Computed values

## C_O-H complex near the a-HfO$_2$/a-InGaZn$_4$O$_7$ interface, a-InGaZn$_4$O$_7$ side of interface 1, d = 3.7 Å
DFT-HSE06 results
remark: one site in one model; a metastable level; the glass itself may hold the carrier; includes a wider rearrangement of the stack; this method missed its lab check
transition level above valence band of amorphous InGaZn4O7 (+4/+3): 1.53 eV

## zinc on the aluminum site near the interface of a-Al$_2$O$_3$ on a-InGaZn$_4$O$_7$, site in the amorphous Al$_2$O$_3$ film, 1.9 Å off interface 2, CN = 5 (O)
DFT-HSE06 results
remark: one site in one model; the glass itself may hold the carrier; involves a charge at which the stack's own anions bond to each other; not converged with the cell's size; this method missed its lab check
transition level above valence band of amorphous InGaZn4O7 (+1/-1): 0.97 eV
transition level below conduction band of amorphous InGaZn4O7 (+1/-1): 1.51 eV
transition level above valence band of amorphous Al2O3 (+1/-1): 0.96 eV
transition level below conduction band of amorphous Al2O3 (+1/-1): 4.48 eV